First-principles data

Within r2SCAN, InGa2AsNSb in P1, triclinic is found to have a mean separation ⟨d⟩ between nitrogen and its 4 closest neighbors of 2.091 Å.